DFT results

r²SCAN predicts that the (100) surface of KLi2BO3 (Pnma) (ending in K over O) has a tensile surface stress averaged over directions of -0.3 N/m.